Calculated properties

r²SCAN molecular dynamics run on InGaZnO4, primary O recoil, layered structure with Ga/Zn ordering, lattice parameters b < a < c, bonded to 1 Ga and 3 In, 182-atom cell, 0 K, knock-on direction [-1 0.49 -0.37], 60° away from the nearest bond direction, path passing 0.8 Å from the Zn atom 3.7 Å ahead (remark: this method missed its lab check in oxides; may be off, as a trajectory didn't conserve energy well; may depend on the k-points and the cell's size; from the kinematics of one head-on collision with a free atom) finished: minimum Xe ion energy to give the threshold recoil (for any lasting damage) = 50.9 eV, minimum electron energy to give the threshold recoil (for any lasting damage) = 128 keV
r²SCAN molecular dynamics run on cubic BN (space group F-43m, #216), primary B recoil, PKA bonded to 4 N, 184-atom supercell, T = 0 K, recoil about 3° off [-1-1-1] and 68° from the direction to a bonded neighbor, impact parameter 0.2 Å with the N atom 4.7 Å ahead (remark: not checked against measurements; from the kinematics of one head-on collision with a free atom) finished: minimum Xe ion energy to give the threshold recoil (for any lasting damage) = 210 eV, minimum electron energy to give the threshold recoil (for any lasting damage) = 236 keV
r²SCAN molecular dynamics run on HfO2, recoiling O atom, monoclinic baddeleyite structure, axes a < b < c, β = 99°, bonded to 3 Hf, 192-atom cell at 0 K, kicked along [-0.48 0.21 1], 46° from pointing at a bonded neighbour, on a line that passes 1.1 Å from the O atom 2.5 Å ahead (remark: this method missed its lab check in oxides; the pseudopotentials are a few % off in the closest collision; from the kinematics of one head-on collision with a free atom) finished: minimum Xe ion energy to give the threshold recoil (for any lasting damage) = 219 eV, minimum electron energy to give the threshold recoil (for any lasting damage) = 434 keV